Calculated properties

| Formula | Symmetry | Case | expt. | Method | ΔH_f [eV/atom] |
|---|---|---|---|---|---|
| tetragonal Au₈Rh | I4/mmm | - | - | r²SCAN+rVV10 | 0.06 |
| HfRuGe | P-62m | - | - | r²SCAN | -0.79 |
| Cs3Mo2N5 | I41 | - | - | r²SCAN | -0.56 |
| MgSnO3 | Cmcm | - | - | r²SCAN+rVV10 | -2.24 |
| trigonal InSiSe₃ | P3̄1m | - | - | r²SCAN | -0.62 |
| chalcopyrite GaCuTe₂ | - | - | formation enthalpy -168.2 kJ/mol, or -0.4358 eV/atom | HSE06 | -0.43 |
| monoclinic Ru₂Mg₃O₇ | C2/m | - | - | r²SCAN | -1.59 |
| triclinic WInO₄ | P1̄ | - | - | r²SCAN | -2.04 |
| rhombohedral Ca₇Zr₈SnB₁₆O₄₈ | R3̄ | - | - | PBE0 | -3.00 |
| hexagonal HgRb₆S₄ | P6₃mc | - | - | r²SCAN+rVV10 | -1.16 |
| monoclinic CoB₂O₄ | C2/c | - | - | r²SCANh | -2.27 |
| γ-Ca₃P₂O₈ | - | - | Ca3P2O8 (phase not stated): formation enthalpy -4119 kJ/mol, or -3.284 eV/atom (298 K) | r²SCAN | -3.12 |
| cubic GaPdNb₆ | Pm3̄ | - | - | revTPSS | -0.19 |
| orthorhombic SnCaBa₄Si₈B₄O₂₈ | Fmm2 | - | - | PBE0 | -2.90 |
| AgGaO2 | Pna21 | - | - | r²SCANh | -1.36 |
| hexagonal Ni₂Si₃ | P6₃/mmc | - | - | LDA | -0.51 |
| monoclinic AsS₂ | C2 | - | - | r²SCAN | -0.12 |
| tetragonal CuPtZr₄ | I422 | - | - | r²SCAN | -0.48 |
| FeSi-type CoSi | - | - | formation enthalpy -100 kJ/mol (298 K) | r²SCANh | -0.37 |
| orthorhombic Ga₂SrS₄ | Fddd | - | - | r²SCAN | -1.38 |
| hexagonal Cr₄₇C₄₈P | P6̄2m | no spin | - | r²SCAN | 0.13 |
| YZr2N3 | I4/mmm | - | - | r²SCAN+rVV10 | -2.00 |
| orthorhombic GaY₆Si₂ | Immm | - | - | r²SCAN | -0.61 |
| orthorhombic Au₃La₂Sb | Pmm2 | - | - | r²SCAN+rVV10 | -0.94 |